{"compound": "free-standing (100) slab of polar orthorhombic (Pca21) Hf₀.₅Zr₀.₅O₂ with 6 cation layers", "system": "polar axis c, Hf and Zr in alternate planes, 1×2 cell, bare, doped with 2 Sm for Hf and 1 O vacancy per 51 Å² cell, dopants in the second cation layer at the face with the lower vacuum level before doping", "method": "LDA on r²SCAN+rVV10 geometries", "remark": "not checked against measurements", "solution energy (taking up bixbyite Sm2O3 and giving off monoclinic HfO2) [eV per Sm]": 0.410, "change on doping in the vacuum-level step (face with the higher vacuum level before doping minus face with the lower vacuum level before doping) [eV]": 0.49}